DFT results

Formula, Space group, Case, Functional, Remark, Result
Ge₃TeSe₂, P3m1, "substitutional Ga impurity at the Ge site (GaGe), 1c (2/3, 1/3, 0.68), at the chemical potentials most favorable to the defect", r²SCAN+rVV10 with HSE06 band edges, -, "E_f(q = 0, E_F = E_VBM) 0.85 eV; E_f(q = -1, E_F = E_VBM) 0.85 eV"
AlZnON, Pmc2₁, "O vacancy (VO), equilibrated with the crystal's decomposition phases", r²SCAN with HSE06 band edges, further charges may be stable, "E_f(q = +2, E_F = E_VBM) -0.42 eV; E_f(q = +1, E_F = E_VBM) 1.02 eV; E_f(q = 0, E_F = E_VBM) 2.46 eV"